DFT results

* NiAl(110) + 1.1 Br/nm² (adsorbed on the bare surface), reaction 1/2 Br2(g) → Br(surface), simulation cell with a 0.92 nm² cross-section parallel to the surface: rev-vdW-DF2//r2SCAN+rVV10 (remark: r2SCAN+rVV10 missed its lab check) integral reaction energy at this coverage, averaged from zero coverage -1.68 eV
* HF-adsorbed GaAs(110) (surface density 2.2 HF nm⁻², no preadsorbed species), reaction HF(g) → HF(surface, split or whole), simulation cell with a 1.35 nm² cross-section parallel to the surface: RPBE//r2SCAN+rVV10 (remark: r2SCAN+rVV10 missed its lab check on metals) integral reaction energy at this coverage, averaged from zero coverage -0.57 eV, incremental reaction energy, averaged from 0.7 per nm² up to this coverage -0.61 eV
* initially bare GaN(10-10), after adsorbing 1.0 HF per nm², reaction HF(g) → HF(surface, split or whole), 0.99 nm² cell: HSE06//r2SCAN+rVV10 (remark: not checked against measurements) integral reaction energy at this coverage, averaged from zero coverage -2.62 eV
* 4H-SiC(0001), with one H on each top Si atom, after adsorbing 8.1 H per nm², reaction 1/2 H2(g) → H(surface), simulation cell with a 0.98 nm² cross-section parallel to the surface: HSE06//r2SCAN+rVV10 (remark: r2SCAN+rVV10 missed its lab check on metals; a rebuilt layer, which a real surface needn't reach; on the hexagonally stacked one of this polytype's two terraces) integral reaction energy at this coverage, averaged from zero coverage 0.13 eV, incremental reaction energy, averaged from 6.1 per nm² up to this coverage -0.04 eV
* Ru(0001) slab with a (2×2) O_hcp adlayer at ¼ ML and 7.9 added F adatoms per nm², reaction 1/2 F2(g) → F(surface), simulation cell with a 1.01 nm² cross-section parallel to the surface: rev-vdW-DF2//r2SCAN+rVV10 (remark: r2SCAN+rVV10 missed its lab check) integral reaction energy at this coverage, averaged from zero coverage -2.90 eV, incremental reaction energy, averaged from 4.0 per nm² up to this coverage -2.83 eV
* hydroxylated (0001) surface of wurtzite ZnO with 5.6 nm⁻² bridging OH, after F-for-OH exchange of 3.7 nm⁻², reaction OH(surface) + HF(g) → F(surface) + H2O(g), simulation cell with a 1.08 nm² cross-section parallel to the surface: RPBE//r2SCAN+rVV10 (remark: not checked against measurements; the polar slab has an unscreened field) integral reaction energy at this coverage, averaged from zero coverage -0.47 eV, incremental reaction energy, averaged from 1.9 per nm² up to this coverage -0.39 eV
* initially bare Si(100), with buckled dimers (p(2×2)), after adsorbing 13.5 Cl per nm², reaction 1/2 Cl2(g) → Cl(surface), 1.18 nm² cell: HSE06//r2SCAN+rVV10 (remark: r2SCAN+rVV10 missed its lab check on metals; a rebuilt layer, which a real surface needn't reach) integral reaction energy at this coverage, averaged from zero coverage -2.00 eV, incremental reaction energy, averaged from 10.2 per nm² up to this coverage -1.52 eV
* amorphous HfO2 with 6.7 OH/nm² after adsorption of 1.7 HCl/nm², reaction HCl(g) → HCl(surface, split or whole), simulation cell with a 1.20 nm² cross-section parallel to the surface: (RPA+rSE)@PBEsol//r2SCAN+rVV10 (remark: not checked against measurements; one patch of a glass that a learned potential made; rSE may overbind here) integral reaction energy at this coverage, averaged from zero coverage -1.45 eV